Simulation summary

* indium gallium aluminum antimonide (InGa2AlSb4) (P3m1), (11-20) surface, slab thickness = 8.8 Å: DFT (LDA) (remark: doubtful: it includes the strain energy of another functional's geometry) surface energy 0.52 J/m2